compound  space group  theory  remark  ΔE relative to the CsCl-type structure [meV atom⁻¹]
MnCo  R3̄m, No. 166  MEAM (force field)  not the ground state  3.88
nickel monoaluminide  R3̄m, No. 166  SCAN  doubtful: it includes the strain energy of another functional's geometry  313.0